DFT results

a (110)-oriented CsHgSe₃Y surface (space group Cmcm) (t_film = 8.1 Å) was studied in rev-vdW-DF2, where its CBM depth below vacuum equals 3.15 eV.